Calculated properties

At the r²SCAN level, a Ga atom (bonded to 5 O; 3.78 Å from the defect) at an O vacancy with one H 3.0 Å away (charge -1; as H on metal; the missing O was bonded to 2 Ga and 1 Zn; the metals nearest to the vacant site are Zn at 1.8 Å, In at 2.0 Å, In at 2.5 Å, Ga at 3.3 Å and Ga at 3.5 Å) in amorphous 2:3:1 indium-gallium-zinc oxide (remark: such values missed their lab check; a learned potential made the glass; metals trap two of the electrons, and in HSE06 such forms are almost never as stable as charge +1; includes a lasting rearrangement of the glass) shows a gallium-71 quadrupolar coupling C_Q of -15.4 MHz and an electric-field-gradient (EFG) asymmetry η of 0.41. According to LAK on r2SCAN geometries, a Ga atom (bonded to 4 O; to 5 O without the defect; 2.23 Å from the defect) at an O vacancy (charge +2; the missing O was bonded to 1 Ga and 3 Zn; nearest metals Ga at 2.2 Å, Zn at 2.7 Å, Zn at 2.8 Å, Zn at 2.8 Å and Zn at 3.1 Å) in amorphous Ga-Zn-O with Ga:Zn = 1:1 (remark: such values missed their lab check; a learned potential made the glass; includes a lasting rearrangement of the glass) has a gallium-71 quadrupolar coupling C_Q of 19.3 MHz. At the HSE06 on r2SCAN geometries level, a Ga atom (bonded to 4 O; 2.23 Å from the defect) at interstitial H (charge -1; as a hydroxyl; nearest metals Ga at 2.2 Å, Ga at 2.2 Å, Zn at 2.4 Å, Ga at 2.9 Å and Ga at 3.1 Å) in amorphous Ga-Zn-O with Ga:Zn = 2:1 (remark: such values missed their lab check; a learned potential made the glass; metals trap two of the electrons) shows a gallium-71 quadrupolar coupling C_Q of 16.0 MHz. At the r²SCAN level, a Ga atom (bonded to 4 O; to 5 O without the defect; 2.03 Å from the defect) at an O vacancy (charge +2; the missing O was bonded to 1 In and 2 Ga; nearest metals Ga at 2.0 Å, Ga at 2.1 Å, In at 2.2 Å, Ga at 3.3 Å and Ga at 3.5 Å) in amorphous In-Ga-O with In:Ga = 1:2 (remark: such values missed their lab check; a learned potential made the glass) shows a gallium-71 quadrupolar coupling C_Q of -11.1 MHz and an electric-field-gradient (EFG) asymmetry η of 0.19. At the HSE06 on r2SCAN geometries level, a Ga atom (with a share of the trapped electrons; neighbours O at 1.88, 1.90 and 1.91 Å; nearest metal Ga at 2.44 Å; 2.62 Å from the defect) at an O vacancy holding one H (charge -1; as H on metal; the missing O was bonded to 1 In, 2 Ga and 1 Zn; nearest metals Ga at 1.7 Å, Zn at 2.1 Å, In at 2.3 Å, Ga at 2.6 Å and Ga at 3.4 Å) in amorphous In-Ga-Zn oxide (In:Ga:Zn = 1:4:1) (remark: such values missed their lab check; a learned potential made the glass; metals trap two of the electrons, and in HSE06 such forms are almost never as stable as charge +1; includes a lasting rearrangement of the glass) shows a gallium-71 quadrupolar coupling C_Q of -16.9 MHz and an electric-field-gradient (EFG) asymmetry η of 0.86. According to LAK on r2SCAN geometries, a Ga atom (bonded to 5 O; 3.55 Å from the defect) at interstitial H (charge +1; as a hydroxyl; nearest metals Ga at 2.4 Å, Zn at 2.5 Å, Ga at 3.2 Å, Ga at 3.3 Å and In at 3.4 Å) in amorphous InGaZnO4 quenched at 270 K/ps (remark: such values missed their lab check; a learned potential made the glass) has a gallium-71 quadrupolar coupling C_Q of 11.5 MHz. According to LAK on r2SCAN geometries, a Ga atom (with a share of the trapped electrons; neighbours O at 1.92, 1.92 and 1.99 Å; nearest metal In at 2.72 Å; 2.61 Å from the defect) at interstitial H (charge -1; as a hydroxyl; nearest metals Ga at 2.3 Å, Ga at 2.4 Å, In at 2.5 Å, Ga at 2.6 Å and In at 2.9 Å) in amorphous 1:2:1 indium-gallium-zinc oxide (remark: such values missed their lab check; a learned potential made the glass; metals trap two of the electrons, and in HSE06 such forms are almost never as stable as charge +1; includes a lasting rearrangement of the glass) has a gallium-71 quadrupolar coupling C_Q of 24.6 MHz and an electric-field-gradient (EFG) asymmetry η of 0.69. At the LAK on r2SCAN geometries level, a Ga atom (bonded to 5 O; 2.58 Å from the defect) at interstitial H (charge -1; as a hydroxyl; nearest metals Ga at 2.4 Å, Zn at 2.5 Å, Zn at 2.5 Å, Ga at 2.6 Å and Ga at 2.7 Å) in amorphous Ga-Zn-O with Ga:Zn = 5:1 (remark: such values missed their lab check; a learned potential made the glass; metals trap two of the electrons; includes a lasting rearrangement of the glass) shows a gallium-71 quadrupolar coupling C_Q of -11.3 MHz. At the r²SCAN level, a Ga atom (bonded to 5 O; 3.97 Å from the defect) at an O vacancy with one H 2.8 Å away (charge -1; as H on metal; the missing O was bonded to 3 Ga; the metals nearest to the vacant site are Ga at 1.5 Å, Ga at 1.7 Å, Ga at 2.2 Å, Ga at 3.2 Å and Ga at 3.3 Å) in amorphous In-Ga-O with In:Ga = 1:5 (remark: such values missed their lab check; a learned potential made the glass; metals trap two of the electrons, and in HSE06 such forms are almost never as stable as charge +1) shows a gallium-71 quadrupolar coupling C_Q of 13.0 MHz and an electric-field-gradient (EFG) asymmetry η of 0.42. According to r²SCAN, a Ga atom (bonded to 4 O; 2.34 Å from the defect) at two interstitial H from a split H2 (charge 0; as one H on metal and a hydroxyl; the metals nearest to either H are In at 1.8 Å, Ga at 2.3 Å, In at 2.7 Å, In at 2.7 Å and In at 2.8 Å) in amorphous In-Ga-O with In:Ga = 1:1 (remark: such values missed their lab check; a learned potential made the glass) has a gallium-71 quadrupolar coupling C_Q of 21.0 MHz and an electric-field-gradient (EFG) asymmetry η of 0.83. At the LAK on r2SCAN geometries level, a Ga atom (bonded to 4 O at 1.78 to 1.91 Å) in Ga2O3 with an amorphous structure (pristine, quenched model 5) (remark: such values missed their lab check; a learned potential made the glass; the sign means little, as η is near 1) shows a gallium-71 quadrupolar coupling C_Q of 20.6 MHz. According to r2SCAN with semicore states, a Ga atom (bonded to 4 O at 1.81 to 1.95 Å) in amorphous In-Ga-O with In:Ga = 2:1 (pristine, quenched model 7) (remark: such values missed their lab check; a learned potential made the glass; the sign means little, as η is near 1) has a gallium-71 quadrupolar coupling C_Q of -23.8 MHz. According to LAK on r2SCAN geometries, a Ga atom (with a share of the trapped electrons; neighbours O at 1.86, 1.91 and 1.93 Å; nearest metal Ga at 2.43 Å; 2.82 Å from the defect) at an O vacancy holding one H (charge -1; as H on metal; the missing O was bonded to 1 Ga and 3 Zn; nearest metals Zn at 1.9 Å, Zn at 2.0 Å, Ga at 2.1 Å, Zn at 2.7 Å and Ga at 2.8 Å) in amorphous 1:3:6 indium-gallium-zinc oxide (remark: such values missed their lab check; a learned potential made the glass; metals trap two of the electrons, and in HSE06 such forms are almost never as stable as charge +1) has a gallium-71 quadrupolar coupling C_Q of 22.9 MHz and an electric-field-gradient (EFG) asymmetry η of 0.21. According to HSE06 on r2SCAN geometries, a Ga atom (bonded to 5 O; 3.26 Å from the defect) at interstitial H (charge -1; as a hydroxyl; nearest metals Ga at 2.5 Å, Ga at 2.6 Å, Ga at 2.6 Å, In at 2.8 Å and In at 2.8 Å) in amorphous 3:2:1 indium-gallium-zinc oxide (remark: such values missed their lab check; a learned potential made the glass; it may ionize in a larger cell; metals trap two of the electrons, and in HSE06 such forms are almost never as stable as charge +1; includes a lasting rearrangement of the glass) has a gallium-71 quadrupolar coupling C_Q of -24.5 MHz.